{"formula": "Zr2GaGe3", "sg": "Amm2", "xc": "r²SCAN", "N_4d(EF) of Zr in states/(eV·Zr atom)": 0.49, "N_4s(EF) of Ga in states/(eV·Ga atom)": 0.021, "N_4p(EF) of Ga in states/(eV·Ga atom)": 0.15, "N_4s(EF) of Ge in states/(eV·Ge atom)": 0.012, "N_4p(EF) of Ge in states/(eV·Ge atom)": 0.11}
{"formula": "intermetallic SrMgIn", "sg": "P4/nmm", "xc": "r²SCAN", "N_4d(EF) of Sr in states/(eV·Sr atom)": 0.48, "N_5s(EF) of In in states/(eV·In atom)": 0.023, "N_5p(EF) of In in states/(eV·In atom)": 1.03}